Simulation summary

monoclinic ordered GaTe$_{0.25}$Se$_{0.75}$ (space group Cm, #8) | DFT-r2SCAN | shear modulus 13 GPa | Young's modulus 33 GPa
tuite (Ca$_{3}$(PO$_{4}$)$_{2}$), (0001) slab, atoms: as cut | G0W0 from r²SCAN, with the vacuum from r²SCAN | ionisation energy by G0W0 5.33 eV | electron affinity by G0W0 -3.58 eV
orthorhombic V$_{4}$SiC$_{2}$ (space group Cmcm, #63) | DFT-PBEsol | density 5.69 g/cm³ | energy above competing phases 54 meV/atom | states at Fermi level 0.56 per eV per atom
Ta5B6 (space group Cmmm) | DFT-r2SCAN | formation energy -0.8 eV per atom
Rb2CuTaSe4 (space group Fddd) | DD-r²SCANH with spin-orbit coupling | excess of the least direct gap over the band gap by DD-r2SCANH 0.15 eV
(0001)-oriented hexagonal La$_{5}$Ge$_{3}$ surface (space group P6$_{3}$/mcm, #193) | DFT-r2SCAN (remark: on the La side of (0001), with the saddle 0.18 eV below the gas) | barrier to splitting gaseous NH3 in r2SCAN 0.00 eV
Al1 Cl8 Li5 (space group Cmmm) | G0W0 from r²SCAN | theoretical band gap by G0W0 8.74 eV
cubic CaSiO$_{3}$ perovskite (space group Pm$\bar{3}$m, #221) | derived from HSE06, and from the study of self-trapping (r²SCAN, with the carrier's self-interaction removed), with any spin-orbit correction | theoretical band gap, with any spin-orbit shift, less the depth of the self-trapped hole's level 4.57 eV
orthorhombic Na$_{2}$AgAlP$_{2}$ (space group Ibam, #72) | r²SCAN+rVV10 | formation energy -0.5 eV per atom
(100)-oriented monoclinic Pr$_{3}$Si$_{2}$S$_{8}$Br surface (space group C2/c, #15) | DFT-r2SCAN | surface energy 0.5 J/m²
rhombohedral Ho$_{3}$ScO$_{6}$ (space group R$\bar{3}$, #148) | the study of doping limits (r²SCAN, against HSE06's band edges) | n-type doping limit below the conduction-band bottom 0.04 eV | p-type doping limit above the valence-band top 0.67 eV
B2Te3 (space group Imm2), no spin | r²SCAN+rVV10 | density 5.99 g/cm³ | cohesive energy 3.73 eV/atom | states at Fermi level 0.088 per eV per atom
(11$\bar{2}$0)-oriented hexagonal Y$_{2}$ReAl$_{3}$ surface (space group P6$_{3}$/mmc, #194) | r²SCAN+rVV10 | surface energy 1.7 J/m²
orthorhombic Gd$_{2}$HfO$_{5}$ (space group Cmcm, #63) | DFT-HSE06 | volume 16 Å³ per atom
cubic Fe$_{7}$Co$_{24}$Pd (space group Pm$\bar{3}$m, #221) | DFT-r2SCAN | shear modulus 64 GPa | Young's modulus 172 GPa
LaCuTeSe (space group P21/c) | r²SCAN+rVV10 | bulk modulus 62 GPa